formula  symmetry  case  functional  net magnetization [μB per atom]
KMnP  P4/nmm  -  DFT-PBEsol  0.0
MoSnS4  Cmmm  using the VSnS4 cell parameters  DFT (r2SCAN)  0.3